Computed values

Ag4Hg3Sn2Se9 (space group P1)
functional: r²SCAN+rVV10
NN Hg–Se separation: 2.49 Å
NN Sn–Se separation: 2.53 Å
NN Ag–Se separation: 2.58 Å

YTi4Rh5 (space group P4/mmm)
functional: r2SCAN
abs. cross section per particle volume (small sphere in water, 400–700 nm): 11 μm²/μm³
abs. cross section per particle volume (small sphere in water, 700–1350 nm): 6.2 μm²/μm³

Cs3KZn2H8 (space group P-3m1)
functional: r2SCAN
electron density-of-states effective mass: 0.84 m_e
N_c at room temperature: 1.9e+19 cm⁻³
E_CB2 − E_CB1: 0.38 eV
hole effective mass: 1.5 m_e
m_dh*: 1.9 m_e
effective valence band density of states (300 K): 6.7e+19 cm⁻³

CoIn4 (space group Im-3m)
functional: r2SCAN
ε_2 at 3 eV excluding the intraband (Drude) term: 11
ε_2 at 5 eV excluding the intraband (Drude) term: 4.8